DFT results

crystal, symmetry, case, method, remark, result
amorphous In-Zn oxide (In:Zn = 1:3), -, "O atom (bonded to 1 In and 3 Zn; 3.43 Å from the defect) at interstitial H (charge -1; as a hydroxyl; nearest metals Zn at 2.0 Å, Zn at 2.2 Å, Zn at 2.6 Å, In at 2.6 Å and Zn at 2.7 Å)", HSE06 on r²SCAN geometries, "such values missed their lab check; a learned potential made the glass; it may ionize in a larger cell; metals trap two of the electrons, and in HSE06 such forms are almost never as stable as charge +1", quadrupole coupling C_Q of ¹⁷O -2.42 MHz
surface reaction RuO3_ads → RuO2_ads + O_ads on Ru(0001) with 9.8 × 10¹⁴ cm⁻² of preadsorbed O, -, 1.02 nm² cell, optB88-vdW//rev-vdW-DF2, the same calculation in rev-vdW-DF2 missed its lab check on clean surfaces' barriers, "activation barrier from the adsorbed reactant 0.47 eV; reverse activation barrier from the separately adsorbed products 0.69 eV; energy of the transition state less that on the clean surface, both relative to the gas 1.75 eV"
intermediate in the aqueous cleavage of the Si-O bond of Si(OH)2-O in the ring Si(OH)2O(Si(OH)2O) (a cluster model of strained SiO2) by HF, -, "3 further explicit waters, etchant at 1 mol/L, associative path; at this point: adduct", ωB97M-V/SMD//B3LYP-D4, -, Si-O Wiberg bond order (bond to the leaving group) 0.43; intrinsic atomic orbital charge on the central Si 1.93 e; intrinsic atomic orbital charge on the leaving O -1.01 e; Si-F Wiberg bond order (new bond) 0.53
boron-doped wurtzite Al0.67Sc0.33N (8.33% of cation sites), -, "(0001) film at -1% biaxial strain, one quasi-random Al28Sc16B4N48 cell, single domain", DFT-PBEsol, the same calculation in r2SCAN+rVV10 missed its lab check, "piezoelectric constant d33,f of a clamped film (along its normal) 10.29 pm/V"
amorphous SiO2 with 2.1 OSiMe3 and 2.1 OH per nm², -, "O atom (in C2H4O2; bonded to H and C; donating an H bond to O) of reacted acetic acid (turned into C3H7O2 (with CH3 from the slab, on Si)), coverage 0.69 per nm²", PBEsol ΔSCF on r²SCAN+rVV10 geometries, "its lab check passed, but had no case like this; one small patch, and a learned potential made the glass; the surface is metastable, as it has a lower form; other products may be lower", "core-level O 1s binding energy (from the vacuum level of the adsorbate-free surface, calibrated to one measured line) 537.24 eV; core-level O 1s binding-energy shift (relative to the substrate's own line) -0.30 eV"
amorphous Al2O3 with 7.2 OH/nm², -, "reaction O-H* + MoCl5 → O-MoCl4* + HCl at a full inhibitor layer of methanethiol (bound by MeSH + OH* → CH3S* + H2O; 4.5 per nm²), less one molecule per cell,, 1.11 nm² cell, gas at 10 Pa", transition-state theory on r²SCAN+rVV10, not checked against measurements; an unconfirmed saddle; one patch of a glass that a learned potential made; the slab has a lower form; with estimated vibrations, log10 of the prefactor of the reaction from the adsorbed state in s⁻¹ (400 °C) 13.2; log10 of the rate constant of the reaction from the adsorbed state in s⁻¹ (400 °C) -2.3
amorphous InGaZnO4 with a low mass density of 5.24 g cm⁻³, -, "In atom (with a share of the trapped electrons; neighbours O at 2.12, 2.29 and 2.41 Å; nearest metal Ga at 3.07 Å; 4.04 Å from the defect) at interstitial H (charge -1; as a hydroxyl; nearest metals Ga at 2.4 Å, Zn at 2.5 Å, Ga at 3.1 Å, Ga at 3.6 Å and Zn at 3.6 Å)", DFT-r2SCAN, "a learned potential made the glass; it may ionize in a larger cell; metals trap two of the electrons, and in HSE06 such forms are almost never as stable as charge +1; includes a lasting rearrangement of the glass", gain of s electrons in the atom's sphere (relative to the same atom without the defect) 0.27
aqueous half-reaction [Sn(OH)2(H2O)4]²⁺ + 2 H⁺ + 2 e⁻ ⇌ [Sn(H2O)5]²⁺ + H2O, -, -, r²SCAN-D4/SMD//B3LYP-D4 with no outer waters, the same calculation in ωB97M-V/SMD missed its lab check; the method's mean absolute error on like measurements is 0.26 V, standard reduction potential vs SHE 0.42 V
organosilicate glass (SiCOH) with one methyl group to each Si (modelled as Si22C22O33H66), -, "one Xe atom, at one cell's bottleneck, centred 1.53 Å from the nearest atom of the undisturbed glass, closest contact Xe to H 2.87 Å", r²SCAN+rVV10, "not checked against measurements; the glass is a bond-switching model; what the saddle joins is unconfirmed; one of the path's saddles is unconfirmed, so the barrier may be too low; a lower path may be missing; the top is approximate, as no saddle converged", "barrier to permeation (highest point of the easiest path through the glass, relative to the free gas) 0.39 eV; barrier to diffusion (highest point of the easiest path through the glass, relative to the lowest site) 0.58 eV; zero-point correction to the barrier to permeation 0.01 eV"
substitutional O atom in the top layer of Pt(111), -, O relaxes off the site, rev-vdW-DF2, "this method missed its lab check on pure metals; metastable, as the impurity lies lower away from the site", "substitution energy (O taken from gaseous H2O minus H2, Pt returned to solid Pt) 2.08 eV; segregation energy (from the like site 4.6 Å deep, negative if this site is favored) -1.38 eV"
α-GeSe, Pnma, "S on Se's site, in the growth that favours it most, with chemical potentials relative to the elements of -0.6 eV for S and -0.45 eV for Se", r²SCAN+rVV10 with HSE06 band edges, not checked against measurements, formation energy with Fermi level at valence band top (charge 0) 0.05 eV; formation energy with Fermi level in mid gap 0.05 eV
polar orthorhombic (Pca21) HfO2 with Co on 6.25% of the cation sites and compensating vacancies on 3.12% of the O sites, -, "stress-free, one quasi-random Hf30Co2O62 cell, uniform polarization reversal with the polar and spacer layers swapping roles", r²SCAN+rVV10, -, volume per cation site (at the transition state) 33.12 Å³; calculated band gap (at the transition state) 2.1 eV
H-terminated Si(001)-(2×1) except at the reaction site, -, "reaction SiH4(g) → SiH3* + H* (dissociative adsorption; SiH3 goes to the Ge atom and H to the Si atom) at the two atoms of one dimer (bare Si and bare Ge), 2.36 nm² cell", transition-state theory on ωB97M-V//r²SCAN+rVV10 with a CCSD(T) cluster correction, r2SCAN+rVV10 missed its lab check on barriers, "log10 of the rate of crossing the barrier in s⁻¹ (from the gas at 1 Torr, per free site, 400 °C) 2.0; log10 of the rate of crossing the barrier in s⁻¹ (from the gas at 1 Torr, per free site, 600 °C) 2.3; log10 of the rate of crossing the barrier in s⁻¹ (from the gas at 1 Torr, per free site, 800 °C) 2.5; log10 of the rate of crossing the barrier in s⁻¹ (from the gas at 1 Torr, per free site, 1000 °C) 2.7; log10 of the rate constant of crossing the barrier in s⁻¹ (from the adsorbed state, 400 °C) 9.3; log10 of the rate constant of crossing the barrier in s⁻¹ (from the adsorbed state, 600 °C) 9.9"
"amorphous Ta2O5 with OH (rearranged, 0.8 HF adsorbed per nm²)", -, "removal of one surface atom as H2O(g), 1.27 nm² cell", r²SCAN+rVV10, not checked against measurements; an upper bound; one patch of a glass that a learned potential made, "removal energy (at the easiest site found, with any ligands taken from the surface) 1.15 eV"
amorphous InGaZnO_x (In/Ga/Zn molar ratio 1/3/2), -, "Zn atom (bonded to 5 O; 3.85 Å from the defect) at an O vacancy holding one H (charge +1; as H on metal; the missing O was bonded to 1 In and 2 Ga; nearest metals Ga at 1.8 Å, In at 2.1 Å, Ga at 2.8 Å, Ga at 3.2 Å and Ga at 3.2 Å)", DFT-r2SCAN, such values missed their lab check; a learned potential made the glass, quadrupole coupling C_Q of ⁶⁷Zn 15.7 MHz; field-gradient asymmetry η 0.73
gas-phase dissociative ionization e⁻ + nHexNH2 → NH2CH2CH2CH2CH2⁺ (rearranged) + C2H5 + 2 e⁻, -, parent molecule: hexylamine, CCSD(T)//ωB97X-D3(BJ), -, thermochemical threshold energy at 0 K 8.92 eV